DFT results

decomposition of adsorbed cyclic CH(SiI₃)CHCHCHCH to adsorbed cyclopentadienyl and adsorbed SiI₃ on the silicon-terminated (011) surface of RhSi in the MnP structure (axes ordered b < a < c)
functional: rev-vdW-DF2
remark: a reactant or product has no intact minimum
length of the breaking Si-C bond in the transition state: 2.31 Å
imaginary frequency of the transition state (magnitude, rigid slab): 99 cm⁻¹
transition-state net Bader charge of the adsorbate: -0.67 e
change in forward activation energy on including zero-point energy: -0.05 eV

reaction cyclo[CH(SiCl2)CHCHCHCH]* → (Cp)* + SiCl2* on Sc/Si-terminated ScSi(010) (axes c < a < b)
functional: rev-vdW-DF2
remark: the saddle is mainly another motion than the bond's breaking; further bonds break past the saddle
length of the breaking Si-C bond in the transition state: 1.98 Å
imaginary frequency of the transition state (magnitude, rigid slab): 11 cm⁻¹
transition-state net Bader charge of the adsorbate: -1.35 e
change in forward activation energy on including zero-point energy: -0.04 eV